Simulation summary

Task: estimate the DFT-PBEsol result for Y4P4TeSe3 in Cm.
Answer: volume 21.1 Å^3/atom

Task: estimate the DFT-PBEsol result for Cl6 Cs2 Mn1 in Fm-3m, #225.
Answer: volume 28.8 Å^3/atom